First-principles data

Compound  Space group  System  Method  Result
monoclinic Sr2Sn3O8  C2/m  point defect Br_{O} (site 2 of 3), sublattice concentration 1/16  WC  theoretical widest gap near the Fermi level 1.968 eV; theoretical gap between filled and empty levels 0.000 eV
ScPdIn2  -  film with its surfaces parallel to the (001) planes, about 11 Å thick, orientation given in the ordered crystal's axes, with tin in place of the outermost indium  r2SCAN meta-GGA  work function 4.54 eV
chalcopyrite CdSnP2  I-42d  point defect Mn_{Cd}, sublattice concentration 1/8  DFT (PBEsol)  net spin moment of the cell 5 μB; largest spin moment on one atom 3.909 μB
tetragonal Rh4Ni3Ge (100)  I4/mmm  film thickness 5.7 Å  HSE03  theoretical band gap 0.00 eV